Calculations on H interstitial near the nitrided SiO2/4H-SiC interface on the polar faces (4.9 Å into the 4H-SiC from interface 1, the Si face, (0001), of 4H-SiC against nitrided SiO2, bonded to 1 C + 1 Si at charge +1, bonded to 2 Si at charge -1) with HISS (remark: one site in one model; its depth differs with its charge; the same calculation in HSE06 missed its lab check) yield an ε(+1/-1) − E_VBM, 4H-SiC of 2.32 eV.